Relaxed structures from a DFT study of Ge on Al's site next to Zr on Al's site in AlN (P63mc)

They can include metastable forms, forms that only their symmetry keeps from distorting, and reference structures, such as a clean host or a free molecule. Many lattices were held, and may come from another functional. Learned potentials proposed many of the starting structures, and made any amorphous part.

A supercell with the defect (78 Al, 1 Ge, 80 N and 1 Zr atoms, charge -1, net moment 1 μB), relaxed in HSE06:
160
Lattice="-12.4285 0 0 6.2142 -5.3817 9.9579 -1.5536 13.4542 0" pbc="T T T"
Al -12.428 1.787 0.009
Al -9.341 1.751 0.036
Al -10.88 4.474 0.013
Al -12.43 7.169 0.006
Al -9.315 7.159 0.013
Al -4.647 9.877 0.013
Al -1.519 9.901 0.03
Al -6.192 12.554 0.006
Al -3.091 12.561 0.007
Ge -12.325 12.5 0.067
N -7.61 -0.806 1.839
N -10.873 9.674 1.833
N -4.641 -0.897 1.9
N -1.585 -0.902 1.903
N -9.339 1.79 1.941
N -6.195 1.821 1.892
N -3.096 1.789 1.902
N -0.016 1.835 1.906
N -10.878 4.483 1.913
N -7.76 4.475 1.896
N -4.653 4.489 1.884
N -1.569 4.486 1.889
N -9.306 7.142 1.907
N -0.016 7.144 1.903
N -6.208 7.175 1.896
N -3.108 7.179 1.891
N -7.772 9.867 1.901
N -4.661 9.87 1.912
N -1.553 9.885 1.937
Zr -11.063 11.765 2.221
Al -7.739 0.934 2.501
Al -4.655 0.898 2.481
Al -1.537 0.89 2.51
Al -9.315 3.598 2.501
Al -6.202 3.597 2.478
Al -3.108 3.582 2.477
Al -0.02 3.615 2.497
Al -10.875 6.275 2.493
Al -7.755 6.265 2.48
Al -4.655 6.277 2.472
Al -1.567 6.269 2.481
Al -9.31 8.933 2.494
Al -0.015 8.927 2.504
Al -6.216 8.97 2.483
Al -3.111 8.964 2.495
Al -7.739 11.668 2.498
Al -4.675 11.664 2.505
Al -10.93 1.041 2.68
Al -1.697 11.641 2.677
N 1.266 -0.724 2.832
N -6.219 -1.787 4.394
N -3.145 -1.788 4.401
N -7.767 0.913 4.403
N -4.663 0.898 4.387
N -1.55 0.895 4.417
N -9.303 3.626 4.398
N -6.212 3.587 4.378
N -3.104 3.583 4.38
N -0.019 3.622 4.398
N -7.758 6.285 4.38
N -4.659 6.267 4.375
N -1.556 6.281 4.381
N 1.555 6.279 4.391
N -3.129 8.945 4.388
N -9.324 8.96 4.387
N -6.221 8.974 4.383
N -0.011 8.96 4.402
N -9.296 -1.813 4.491
N -0.163 -1.887 4.573
N 1.555 1.091 4.578
Al 1.492 -0.86 4.784
Al -7.784 -0.897 4.993
Al -4.682 -0.894 4.992
Al -6.21 1.794 4.98
Al -3.111 1.791 4.979
Al -9.288 1.85 5.047
Al -7.754 4.499 4.971
Al -4.66 4.471 4.956
Al -1.565 4.498 4.979
Al 1.555 4.486 4.986
Al -9.319 7.175 4.97
Al -6.206 7.179 4.953
Al -3.109 7.168 4.961
Al 0.003 7.17 4.981
Al -1.581 9.815 5.041
Al -7.782 9.872 4.968
Al -4.665 9.871 4.973
Al 1.549 9.872 4.993
Al -1.617 -0.896 5.059
Al -0.034 1.849 5.056
N 1.532 -0.881 6.837
N -4.656 4.458 6.845
N -6.191 7.168 6.846
N -3.087 7.18 6.85
N -6.221 -3.589 6.866
N -3.109 -3.588 6.869
N 0.002 -3.622 6.927
N 3.105 -3.609 6.898
N -7.758 -0.886 6.9
N -4.669 -0.901 6.894
N -1.595 -0.887 6.943
N -6.207 1.791 6.879
N -3.114 1.787 6.879
N -0.035 1.819 6.94
N 3.139 1.822 6.937
N -7.757 4.492 6.866
N -1.554 4.488 6.876
N 1.561 4.484 6.89
N -9.313 7.177 6.865
N 0.013 7.166 6.878
Al 0.004 -1.789 7.426
Al 3.079 -1.781 7.408
Al 1.553 0.897 7.426
Al -7.752 6.288 7.43
Al -4.626 6.256 7.395
Al -6.218 8.963 7.428
Al -6.223 -1.798 7.474
Al -3.127 -1.808 7.501
Al -7.756 0.897 7.487
Al -4.662 0.893 7.476
Al -1.569 0.901 7.504
Al -6.216 3.584 7.452
Al -3.1 3.579 7.456
Al 0.001 3.605 7.493
Al 3.125 3.61 7.497
Al -1.542 6.279 7.458
Al 1.569 6.28 7.469
Al -3.116 8.967 7.469
Al 0.007 8.956 7.487
Al 3.108 8.969 7.47
N -4.677 -4.493 9.312
N 3.103 -1.796 9.344
N -6.226 3.575 9.346
N -3.077 3.553 9.348
N -4.515 6.192 9.251
N -7.76 6.296 9.311
N -1.511 6.272 9.348
N -1.561 -4.47 9.359
N 1.56 -4.492 9.384
N 4.667 -4.487 9.375
N -6.214 -1.803 9.374
N -3.122 -1.824 9.4
N 0.002 -1.793 9.352
N -4.659 0.89 9.378
N -1.553 0.886 9.395
N 1.561 0.906 9.355
N 4.667 0.894 9.381
N 0.013 3.598 9.388
N 3.131 3.616 9.396
N 1.576 6.282 9.367
Al 0.003 -3.58 9.945
Al -1.553 -0.917 9.95
Al 1.555 -0.894 9.928
Al 4.651 -0.905 9.943
Al 0.009 1.792 9.948
Al 3.112 1.802 9.943
Al -4.65 4.414 9.909
Al -3.044 7.2 9.915
Al 3.112 -3.583 9.952
Al -1.55 4.486 9.956
